The reaction F(g) → F(surface) on rearranged bare-surface C54-TiSi2(001) with 0.6 F atoms per nm² adsorbed (lateral cell area of 1.57 nm²) was studied in rev-vdW-DF2//r²SCAN+rVV10 (remark: not checked against measurements; a rebuilt layer, which a real surface needn't reach), where its ΔEr averaged over coverage from 0 to this value equals -5.58 eV. The reaction 1/2 Cl2(g) → Cl(surface) on Cl/Co(0001) with 9.5 Cl atoms nm⁻² adsorbed on the originally clean surface (lateral cell area of 0.63 nm²) was studied in RPBE//r²SCAN+rVV10 (remark: r2SCAN+rVV10 missed its lab check), where its ΔEr averaged over coverage from 0 to this value equals -1.39 eV and its incremental reaction energy, averaged from 6.3 per nm² up to this coverage equals -0.47 eV.